With r2SCAN, we obtain for the (210) surface of Nb3AuZn [P213] a surface energy σ of 2.12 J/m². With r2SCAN, we obtain for the (30-1) facet of ordered CuInSe0.5S1.5 [#5] a surface energy σ of 0.53 J/m². Calculations on the (211) surface of Ti6C2N [P42/mnm] with r2SCAN yield a surface energy σ of 2.75 J/m². With r2SCAN, we obtain for the (100) facet of Ga1 Ni1 Tb1 [#62] (treated as non-magnetic) a surface energy σ of 1.50 J/m². Calculations on the (10-10) surface of Nd2Zn15Ge2 [R-3m] with r2SCAN yield a surface energy σ of 1.02 J/m². With r2SCAN, we obtain for the (21-31) surface of Lu6WO12 [R-3] a surface energy σ of 1.13 J/m². Calculations on the (001) surface of MgSnP2 [I-42d] with r2SCAN+rVV10 yield a surface energy σ of 0.98 J/m². Calculations on the (20-1) surface of Ba3Ag3Zn [C2/m] with r2SCAN yield a surface energy σ of 0.36 J/m². Calculations on the (102) facet of B1 Co1 Mo1 [#62] (treated as non-magnetic) with r2SCAN yield a surface energy σ of 3.83 J/m². With r2SCAN, we obtain for the (107) surface of Ca2Pd4As3 [I-4m2] a surface energy σ of 0.90 J/m². With r2SCAN, we obtain for the (001) facet of tungsten hemiboride (W2B) [#140] a surface energy σ of 3.18 J/m². Calculations on the (001) facet of δ-strontium metasilicate with r2SCAN yield a surface energy σ of 0.46 J/m². Calculations on the (210) facet of cubic double perovskite lead scandium tantalum oxide with r2SCAN yield a surface energy σ of 0.99 J/m². With r2SCAN+rVV10, we obtain for the (110) facet of ordered In0.75Ga0.25Sb [#215] a surface energy σ of 0.57 J/m². With r2SCAN, we obtain for the (112) facet of Ag4 Au4 Ba3 [#71] a surface energy σ of 0.59 J/m². With r2SCAN, we obtain for the (331) facet of Co4 Ta1 V1 [#216] a surface energy σ of 2.87 J/m².